Computed values

We ran HSE on the (110) surface of HfFePtAl [F-43m] (10.9 Å film) (remark: doubtful: it includes the strain energy of another functional's geometry) and found that its surface energy per unit area is 1.2 J/m².

We ran HISS on Rb$_2$ZnP$_2$Se$_6$ [P-1] and found that its calculated largest energy gap near the Fermi level is 3.139 eV and its calculated occupied-unoccupied gap is 3.139 eV.